Within vdW-DF-cx, AgZrPd2 [#194] is found to have an energy of formation of -0.41 eV per atom.
Within rSCAN, Hf3ZrN2Te2 [#156] (remark: doubtful: it includes the strain energy of another functional's geometry) is found to have an energy of formation of -1.21 eV per atom.